Calculated properties

[r²SCAN+rVV10] α-cristobalite SiO2(101) with 4.9 single silanols per nm², band of the C-C stretch of CH3 bonded to C (mixed with the symmetric N-C stretch of CH2 bonded to C and N; rock of CH3 bonded to C; the higher in wavenumber of 2 such; 5 modes per cell) at the reacting site after the step O-H* + Hf(NEt2)4 → O-Hf(NEt2)3* + HNEt2, 1.6 nm² cell (remark: such values missed their lab check in r2SCAN+rVV10; the product may have lower forms): harmonic frequency ω of the band's lowest-frequency mode = 1021 cm-1, upper end of the band's harmonic frequency range = 1069 cm-1, harmonic wavenumber ν̃ probed by a surface-normal electric field = 1051 cm-1, harmonic vibrational wavenumber for polarisation in the surface plane = 1033 cm-1